AsSe2 [No. 164] by GGA-PBEsol -> D_calc 6.096 g/cm3, nearest-neighbor distance averaged over all atoms 2.680 Å, lattice parameter along the a axis 3.801 Å, unit-cell edge length c 5.069 Å, mean distance d_avg of the 6 nearest atoms from the Se site 2.822 Å
Pt-Cd-Al compound Pt6CdAl [No. 123] by r²SCAN -> D_calc 17.61 g/cm3, nearest-neighbor distance averaged over all atoms 2.740 Å, lattice parameter along the a axis 3.954 Å, unit-cell edge length c 7.897 Å, mean distance d_avg of the 12 nearest atoms from the Cd site 2.845 Å
Ni-Pd-Cu-Sn compound NiPd2CuSn2 [No. 71] by GGA-PBEsol -> D_calc 9.887 g/cm3, nearest-neighbor distance averaged over all atoms 2.628 Å, lattice parameter along the a axis 3.663 Å, lattice constant b 4.056 Å, unit-cell edge length c 12.94 Å, mean distance d_avg of the 9 nearest atoms from the Pd site 2.688 Å
zinc vanadium sulfide ZnV2S6 [No. 12] by rev-vdW-DF2 -> D_calc 3.817 g/cm3, nearest-neighbor distance averaged over all atoms 2.333 Å, lattice parameter along the a axis 12.20 Å, lattice constant b 3.235 Å, unit-cell edge length c 8.115 Å, angle between the a and c axes of the conventional cell 102.2 degrees
Hf-Fe-Ga compound Hf3Fe4Ga [No. 166] by r²SCAN -> D_calc 12.09 g/cm3, nearest-neighbor distance averaged over all atoms 2.593 Å, lattice parameter along the a axis 4.314 Å, unit-cell edge length c 21.20 Å, mean distance d_avg of the 8 nearest atoms from the Ga site 2.649 Å
tungsten tin selenide WSn3Se8 [No. 10] by rev-vdW-DF2 -> D_calc 6.440 g/cm3, nearest-neighbor distance averaged over all atoms 2.654 Å, lattice parameter along the a axis 6.805 Å, lattice constant b 3.744 Å, unit-cell edge length c 11.86 Å, angle between the a and c axes of the conventional cell 91.13 degrees
silver indium selenide (AgInSe2) [No. 38] by r²SCAN -> D_calc 5.579 g/cm3, nearest-neighbor distance averaged over all atoms 2.586 Å, lattice parameter along the a axis 8.667 Å, lattice constant b 8.590 Å, unit-cell edge length c 12.17 Å [experiment: AgInSe2 (chalcopyrite, I-42d): density = 5.82 g/cm³ (298 K)]
tantalum tungsten boride Ta3WB3 [No. 160] by r²SCAN -> D_calc 13.96 g/cm3, nearest-neighbor distance averaged over all atoms 2.230 Å, lattice parameter along the a axis 3.218 Å, unit-cell edge length c 30.21 Å, mean distance d_avg of the 6 nearest atoms from the B site 2.249 Å